Calculated properties

Compound; Space group; System; Method; Remark; Result
HZO; Pc; defect pair of fluorine incorporated on the oxygen sublattice and yttrium incorporated on the hafnium sublattice (FO–YHf), polar orthorhombic phase, Hf and Zr in alternate (001) planes, charge +1, spin 1/2, on the O site with 2 Hf and 1 Zr at a mean 2.11 Å, about C1 symmetry, nucleus: Zr with 7 O at 2.09 to 2.26 Å, 2.12 Å from the atom with the most spin; DFT-HSE06; a lower, rearranged state exists; "Voronoi spin population of the atom -0.010 electrons; s-orbital spin population in the atom's PAW sphere -0.002 electrons; site-projected net spin of p character (PAW sphere) -0.001 electrons; d-orbital spin population in the atom's PAW sphere -0.008 electrons"
diamond cubic Si; Fd-3m; Pt on Si's site next to Sb on Si's site, charge 0, spin 1/2, about Cs symmetry, nucleus: Si with 1 Pt at 2.33 Å and 3 Si at 2.33 to 2.36 Å, 2.33 Å from the atom with the most spin; DD-PBE0 on HSE06 geometries; -; Voronoi spin population of the atom 0.198 electrons